DFT results

Task: estimate the r2SCAN+rVV10 result for Pb3In2Cl8 [C2/m].
Answer: average Bader volume per Pb atom 24.2 Å^3, average Bader volume per In atom 32.0 Å^3 and average Bader volume per Cl atom 35.1 Å^3

Task: estimate the r2SCAN+rVV10 result for ScTiTe₄ [P2/m].
Answer: reflectance dip wavelength 440 nm and reflectivity at the bottom of the spectral dip 29 %

Task: estimate the HSE result for TlCeCuSe3 [Cmcm].
Answer: calculated minimum direct band gap 1.40 eV, calculated SOC-corrected band gap 1.12 eV and calculated minimum direct band gap with spin-orbit coupling 1.27 eV

Q: What does r²SCAN give for NaLa2RuO6 [P21/c]?
A: The average Na Bader charge is 0.86 e, the average La Bader charge is 2.17 e, the average Ru Bader charge is 2.09 e and the average O Bader charge is -1.21 e.